We ran r²SCAN on Hf6RuSb2 (P-62m) and found that its enthalpy of formation is -0.55 eV per atom. We ran the Bethe-Salpeter equation (on r²SCAN's bands) on InLi5O4 (P2/m) and found that its BSE binding energy of the lowest singlet exciton is 0.699 eV, its E(first bright exciton) − E(S1) is 0.000 meV, its total oscillator strength f_tot of the first bright exciton is 1.89 per nm³, its oscillator strength of the first bright exciton along its strongest polarization direction is 5.7 per nm³ and its singlet–triplet energy gap ΔEST is 364.5 meV.